First-principles data

- barium strontium cobalt oxide Ba₂SrCo₃O₆ (C2): DFT (PBE) (remark: doubtful: it includes the strain energy of another functional's geometry) mixing enthalpy with respect to P3121 BaCoO₂ and P3121 SrCoO₂ -1.799 meV/atom